DFT results

According to HSE06, LuZr4TiGe4 in P4/m has an enthalpy of formation of -0.83 eV per atom. At the PET-OMAD-S (machine-learned potential) level, YAu4Li2 in I4/mmm shows an enthalpy of formation of -0.65 eV per atom. According to PBEsol, V4Re3 in R-3m has an enthalpy of formation of -0.36 eV per atom. At the OFR2 level, PdPbS2Te in C2/m (remark: doubtful: it includes the strain energy of another functional's geometry) shows an enthalpy of formation of -0.34 eV per atom. According to r2SCAN, MgSn3Se3Te in Pmm2 has an enthalpy of formation of -0.56 eV per atom. At the PBEsol level, TiW2CrN2 in P4mm shows an enthalpy of formation of -0.77 eV per atom. At the vdW-DF3-opt2 level, ordered InP0.5As0.5 in P4/mmm shows an enthalpy of formation of -0.02 eV per atom. According to optB86b-vdW, Pd4Ag2AlZn in P4/mmm has an enthalpy of formation of -0.48 eV per atom. According to r2SCAN, Cd4SSeTe2 in P-4m2 (remark: doubtful: it includes the strain energy of another functional's geometry) has an enthalpy of formation of -0.65 eV per atom. At the SevenNet-l3i5 (machine-learned potential) level, BaPbAl4O8 in Pm shows an enthalpy of formation of -2.78 eV per atom. At the PBEsol level, Co2InGe in Fm-3m shows an enthalpy of formation of 0.04 eV per atom. At the r2SCAN level, ordered PbS0.2Te0.8 in R-3m shows an enthalpy of formation of -0.53 eV per atom.